Simulation summary

a Si dangling bond (backed by three N) near the interface of Si3N4 on the polar faces of GaN (1.0 Å into the amorphous Si3N4 from interface 2, the N face, (000-1), of GaN against Si3N4, total charge +1, reaction: Si-H + H on an anion → bare Si + H2) was studied in r2SCAN meta-GGA (remark: one path at one site in one model; the bonds that change differ from those named; not checked against measurements), where its energy of the initial state relative to the neutral dangling bond alone, H2 in the gas and a hole at the valence edge of GaN equals -3.75 eV, its energy of the transition state relative to the neutral dangling bond alone, H2 in the gas and a hole at the valence edge of GaN equals -1.87 eV and its energy of the final state relative to the neutral dangling bond alone, H2 in the gas and a hole at the valence edge of GaN equals -2.24 eV.
Within r2SCAN meta-GGA, a dangling bond of N3≡Ga• type near the SiO₂ interface with both polar faces of GaN (0.7 Å into the GaN from interface 1, the Ga face, (0001), of GaN against SiO2, total charge +1, reaction: Ga-H + H on an anion → bare Ga + H2) (remark: one path at one site in one model; not checked against measurements) is found to have an energy of the initial state relative to the neutral dangling bond alone, H2 in the gas and a hole at the valence edge of GaN of -2.30 eV, an energy of the transition state relative to the neutral dangling bond alone, H2 in the gas and a hole at the valence edge of GaN of -1.97 eV and an energy of the final state relative to the neutral dangling bond alone, H2 in the gas and a hole at the valence edge of GaN of -2.10 eV.
a Ga dangling bond back-bonded to three N atoms near the HfO₂/GaN(0001) interface (0.7 Å into the GaN from interface 1, the Ga face, (0001), of GaN against HfO2, total charge +1, reaction: Ga-H + H on an anion → bare Ga + H2) was studied in r2SCAN meta-GGA (remark: one path at one site in one model; not checked against measurements), where its energy of the initial state relative to the neutral dangling bond alone, H2 in the gas and a hole at the valence edge of GaN equals -2.74 eV, its energy of the transition state relative to the neutral dangling bond alone, H2 in the gas and a hole at the valence edge of GaN equals -2.04 eV and its energy of the final state relative to the neutral dangling bond alone, H2 in the gas and a hole at the valence edge of GaN equals -2.35 eV.
an N dangling bond (backed by three Ga) near the interface of Al₂O₃ on GaN(0001) (1.1 Å into the GaN from interface 2, the N face, (000-1), of GaN against Al2O3, total charge +1, reaction: among the atoms of N-H + H on an anion, a step that breaks N-H, Al-O, Al-O, Al-O and O-H and forms N-H, Al-O, O-Al, Al-O and O-H) was studied in HSE06 hybrid DFT (remark: one path at one site in one model; not checked against measurements), where its energy of the initial state relative to the neutral dangling bond alone, H2 in the gas and a hole at the valence edge of GaN equals -3.54 eV and its energy of the final state relative to the neutral dangling bond alone, H2 in the gas and a hole at the valence edge of GaN equals -3.79 eV.